Computed values

compound  space group  case  theory  remark  result
monoclinic AlGa₂In₂P₅  #8  -  PET-OMat-S (machine-learned potential)  -  lowest q = 0 optical phonon frequency ν_opt (minus sign if imaginary) 61.75 cm⁻¹
monoclinic GaAl₃TeSe₃  #8  -  PBE+D3(BJ)  -  formation enthalpy -0.55 eV/atom
tetragonal Hf₃Si₂  #127  -  TPSS  -  density of states N(E) averaged over approximately EF ± 0.4 eV 0.660 states/eV per atom
tetragonal BTaO₄  #141  substitutional W on the Ta site (WTa), site fraction 1/6  HSE06@PBE  -  computed largest spacing between adjacent energy levels near the Fermi level 2.856 eV; computed energy gap between occupied and unoccupied states 2.213 eV; net magnetic moment of the simulation cell (spin only) 1 μB; largest atomic spin magnetic moment 0.673 μB
rhombohedral Ta₃TiC₃  #160  substitutional Sc on the Ta site (ScTa) (site 1 of 3), site fraction 1/12  r²SCAN  -  density of states N(E) averaged over approximately EF ± 0.4 eV 0.333 states/eV per atom
Ta2O5  Pmmn  (010) surface, 13.0 Å film  GGA-PBE  doubtful: it includes the strain energy of another functional's geometry  surface energy 0.62 J/m²
rhombohedral InSbSe₃  #160  2D form, number of layers: 1  r²SCAN+D3(BJ)  -  average nearest-neighbor distance 2.758 Å; separation of the outermost nuclei along the surface normal 6.556 Å; lattice constant a 3.997 Å
rhombohedral ordered Mg₀.₅Zn₀.₅O  #166  (112̄0)-oriented surface, film thickness 4.5 Å  GGA-PBEsol  -  ionization potential (IP) 4.33 eV
monoclinic Sn₄Pb₆SeS₃Te₆  #5  -  MACE-MPA-0 (machine-learned potential)  doubtful: the cell and its end members may not have kept one structure  enthalpy of mixing ΔH_mix from the Imm2 end members Pb₃Sn₂Se₂Te₃ and Pb₃Sn₂S₂Te₃ 0.140 meV per atom
orthorhombic ordered W₀.₅Mo₀.₅  #65  (1 0 0)-oriented surface, film thickness 6.3 Å  rev-vdW-DF2  -  density of states N(E) averaged over approximately EF ± 0.2 eV 1.282 states/eV per atom
β-tin(IV) nitride  -  -  DFT-LDA  -  formation enthalpy -0.01 eV/atom
FeCoB  Ima2  (010) surface, 5.0 Å film  GGA-PBEsol  -  average nearest-neighbor distance 1.992 Å; film thickness (nucleus to nucleus) 4.047 Å; shortest interatomic distance 1.880 Å